We ran the study of adsorption in HSE06 (starting from r2SCAN's structures) on the (001) Mn17O4(AsO6)2(AsO4)4 surface [P-1] (slab: large) and found that its H adsorption energy (HSE06) is -1.23 eV.
We ran the study of adsorption in HSE06 (starting from r2SCAN's structures) on the (001) surface of BaPbBiSbO6 [P21] (slab: large) (remark: at this coverage) and found that its H adsorption energy (HSE06) is 0.24 eV.
We ran the study of adsorption in HSE06 (starting from r2SCAN's structures) on a (101)-oriented surface of zirconium gallium silicide (Zr4GaSi7) [Imm2] (remark: on one of two sides that nearly tie) and found that its H adsorption energy (HSE06) is -0.76 eV and its difference in adsorption energies (H minus N) at the HSE06 level is 0.42 eV.
We ran the study of adsorption in HSE06 (starting from r2SCAN's structures) on a (010)-oriented surface of molybdenum aluminum silicide (MoAlSi) [Fdd2] and found that its H adsorption energy (HSE06) is -0.54 eV, its N adsorption energy (HSE06) is -1.12 eV and its difference in adsorption energies (H minus N) at the HSE06 level is 0.58 eV.
When a (100)-oriented surface of lutetium rhodium sulfide (Lu3RhS6) [Fdd2] (slab: large) is calculated with the study of adsorption in HSE06 (starting from r2SCAN+rVV10's structures), the H adsorption energy (HSE06) is -0.08 eV.
We ran the study of adsorption in HSE06 (starting from r2SCAN+rVV10's structures) on the (011) surface of Rb2KVSe3S [Pnma] (slab: large) and found that its H adsorption energy (HSE06) is 0.11 eV.
We ran the study of adsorption in HSE06 (starting from r2SCAN's structures) on the (001) intermetallic CuAg5Zn4Ga2 surface [Pmm2] and found that its H adsorption energy (HSE06) is 0.11 eV, its ΔE_ads(CO) at the HSE06 level is -0.49 eV and its difference in adsorption energy (H minus CO) at the HSE06 level is 0.60 eV.
When the (10-1) surface of Ba2CrS4 [P21/m] is calculated with the study of adsorption in HSE06 (starting from r2SCAN's structures), the H adsorption energy (HSE06) is 0.10 eV.
We ran the study of adsorption in HSE06 (starting from r2SCAN's structures) on the (20-1) Ti8O2N3 surface [C2/m] and found that its H adsorption energy (HSE06) is -0.95 eV.
We ran the study of adsorption in HSE06 (starting from r2SCAN's structures) on a (103)-oriented surface of cesium copper sulfide (CsCu2S2) [I4/mmm] and found that its H adsorption energy (HSE06) is -0.53 eV and its ΔE_ads(CH3) at the HSE06 level is 0.43 eV.
When a (001)-oriented surface of nickel tin antimonide (Ni3Sn2Sb) [Immm] is calculated with the study of adsorption in HSE06 (starting from r2SCAN's structures) (remark: on one of two sides that nearly tie), the H adsorption energy (HSE06) is -0.26 eV.
We ran the study of adsorption in HSE06 (starting from r2SCAN's structures) on the (100) Nb4CN2 surface [I4/mmm] and found that its H adsorption energy (HSE06) is -0.68 eV, its N adsorption energy (HSE06) is -2.13 eV and its difference in adsorption energies (H minus N) at the HSE06 level is 1.45 eV.
We ran the study of adsorption in HSE06 (starting from r2SCAN's structures) on the (0001) intermetallic TaPt9Sn2 surface [P-3m1] and found that its H adsorption energy (HSE06) is -0.38 eV, its S adsorption energy (HSE06) is -0.81 eV and its difference in adsorption energies (H minus S) at the HSE06 level is 0.44 eV.
We ran the study of adsorption in HSE06 (starting from r2SCAN's structures) on a (121)-oriented surface of calcium neodymium aluminum oxide (CaNdAlO4) [Pnma] and found that its H adsorption energy (HSE06) is -0.21 eV.
When a (31-1)-oriented surface of yttrium manganese sulfide (Y4MnS7) [Cm] is calculated with the study of adsorption in HSE06 (starting from r2SCAN's structures) (remark: on one of two sides that nearly tie), the H adsorption energy (HSE06) is 1.18 eV.
We ran the study of adsorption in HSE06 (starting from r2SCAN's structures) on a (0001)-oriented surface of niobium aluminum carbide (Nb3Al2C2) [P-6m2] and found that its H adsorption energy (HSE06) is -0.38 eV.